[r2SCAN meta-GGA] SrB2S4 [P21/c, #14]: electron Fröhlich coupling constant = 2.89, polaron binding energy for electrons = 80 meV, electron polaron effective mass = 2.4 mₑ, valence-band Fröhlich constant = 3.17, E_bind of the hole polaron = 88 meV, average LO phonon energy = 27 meV
[r²SCAN+rVV10] BiI3 [P-31m, #162]: constant-volume specific heat (Cv, 298 K) = 0.167 J/g·K
[r2SCAN meta-GGA] Sc5Ge4 [Pnma, #62], at 600 K: third- to second-order force ratio F3/F2 in percent at classical thermal displacements = 24, Γ_4ph as a percentage of Γ_total for heat-carrying phonons = 11, percentage contribution of tunneling to thermal conductivity = 27
[r2SCAN meta-GGA] GaBiO3 [Pmc21, #26], at 300 K: median group velocity of heat-carrying phonons along the direction of lowest thermal conductivity = 1.4 km/s, median τph (heat carriers, lowest-κ direction) = 3.9 ps
[r²SCAN + SOC] BaBe2B2O6 [Fddd, #70], hole transport: thermopower S with 1e+18 carriers/cm³ at 600 K = 767 μV K⁻¹, thermopower S with 1e+19 carriers/cm³ at 600 K = 569 μV K⁻¹, thermopower S with 1e+20 carriers/cm³ at 600 K = 372 μV K⁻¹, thermopower S with 1e+21 carriers/cm³ at 600 K = 187 μV K⁻¹
[r²SCAN + SOC] AgTlSe [Pnma, #62], n-type carriers (remark: The undoped crystal's own electrons and holes change the coefficient by 10 μV/K or more up to 10¹⁹ per cm³ at 900 K, and the second set's often at heavier doping and lower temperature too. Those values hang on the gap, and on giving electrons and holes the same relaxation time. r2SCAN usually makes a gap too narrow. HSE06 gives these bands a gap of 0.99 eV): thermopower S with 1e+18 carriers/cm³ at 600 K = -550 μV K⁻¹, thermopower S with 1e+19 carriers/cm³ at 600 K = -356 μV K⁻¹, thermopower S with 1e+20 carriers/cm³ at 600 K = -180 μV K⁻¹, thermopower S with 1e+21 carriers/cm³ at 600 K = -80 μV K⁻¹
[r²SCAN + SOC] ordered Mg0.5Cd0.5Te [P3m1, #156], n-type carriers: thermopower S with 1e+18 carriers/cm³ at 600 K = -594 μV K⁻¹, thermopower S with 1e+19 carriers/cm³ at 600 K = -397 μV K⁻¹, thermopower S with 1e+20 carriers/cm³ at 600 K = -205 μV K⁻¹, thermopower S with 1e+21 carriers/cm³ at 600 K = -59 μV K⁻¹
[PBEsol + SOC] ZrI3 [P63/mcm, #193]: ħω_ph at 50% of cumulative ρ(77 K) = 7.3 meV
[r²SCAN and r²SCAN+rVV10] Rb3ZnBr5 [Pnma]: static dielectric constant = 6
[r²SCAN+rVV10 and HSE06] MnMg2Se3 [Imm2, #44]: static dielectric constant = 7
[r²SCAN+rVV10] SnGe2Se3 [P3m1, #156]: frequency of the highest phonon mode = 202 cm^-1, phonon band centre = 110 cm^-1, Debye temperature from the mean lattice vibrational frequency = 211 K, width of the widest forbidden frequency range between phonon bands = 0 cm^-1, zero-point energy = 20.5 meV atom⁻¹, constant-volume specific heat (Cv, 298 K) = 0.291 J/g·K
[r2SCAN meta-GGA] Al3Ni5 [Cmmm, #65]: ħω_ph at 50% of cumulative ρ(77 K) = 19 meV